First-principles data

r²SCAN+U gives Cr1 K1 O7 P2 (P2<sub>1</sub>/c) an electrons per atom (filled shells, O 2p) of 5.0 and a band centre from the valence band top (filled shells, O 2p) of -3.53 eV.
r²SCAN+rVV10 gives Ag1 B2 O6 P1 (C2/c) an electrons per atom (filled shells, Ag 4d) of 9.9, a band centre from the valence band top (filled shells, Ag 4d) of -1.85 eV, an electrons per atom (filled shells, B 2p) of 1.1, a band centre from the valence band top (filled shells, B 2p) of -7.26 eV, an electrons per atom (filled shells, P 3p) of 1.2 and a band centre from the valence band top (filled shells, P 3p) of -6.56 eV.
r²SCAN+U predicts that iron(III) tantalate (Pbcn) has an electrons per atom (filled shells, Fe 3d) of 5.6, a band centre from the valence band top (filled shells, Fe 3d) of -5.80 eV, an electrons per atom (filled shells, Ta 5d) of 2.3, a band centre from the valence band top (filled shells, Ta 5d) of -4.17 eV, an electrons per atom (filled shells, O 2p) of 5.0 and a band centre from the valence band top (filled shells, O 2p) of -2.83 eV.
DFT (r2SCAN) gives Ag3 Ba2 In4 Pd1 (P-4m2) an electrons per atom (filled shells, Ba 5p) of 6.0, a band centre from the Fermi level (filled shells, Ba 5p) of -13.82 eV, an electrons per atom (filled shells, Pd 4d) of 9.4, a band centre from the Fermi level (filled shells, Pd 4d) of -2.79 eV, an electrons per atom (filled shells, Ag 4d) of 9.8 and a band centre from the Fermi level (filled shells, Ag 4d) of -5.03 eV.
r²SCAN+U gives Cu1 O6 Pd1 Rh2 (Cmmm) an electrons per atom (filled shells, O 2p) of 4.9 and a band centre from the Fermi level (filled shells, O 2p) of -4.33 eV.
r²SCAN+U gives Ag1 Cu2 F7 Tl2 (I4/mmm) an electrons per atom (filled shells, Cu 3d) of 9.1, a band centre from the valence band top (filled shells, Cu 3d) of -3.54 eV, an electrons per atom (filled shells, F 2p) of 5.7 and a band centre from the valence band top (filled shells, F 2p) of -3.58 eV.
r²SCAN+rVV10 predicts that C4H7N2O3PZn (P212121) has an electrons per atom (filled shells, O 2p) of 5.1, a band centre from the valence band top (filled shells, O 2p) of -2.67 eV, an electrons per atom (filled shells, N 2p) of 3.3, a band centre from the valence band top (filled shells, N 2p) of -4.60 eV, an electrons per atom (filled shells, H 1s) of 0.7 and a band centre from the valence band top (filled shells, H 1s) of -5.34 eV.
DFT (r2SCAN) predicts that Hf1 P4 Pd4 Ti1 Zr1 (Pm) has an electrons per atom (filled shells, Hf 5d) of 3.0, a band centre from the Fermi level (filled shells, Hf 5d) of -3.41 eV, an electrons per atom (filled shells, Zr 4d) of 3.1, a band centre from the Fermi level (filled shells, Zr 4d) of -3.22 eV, an electrons per atom (filled shells, Ti 3d) of 2.9 and a band centre from the Fermi level (filled shells, Ti 3d) of -2.37 eV.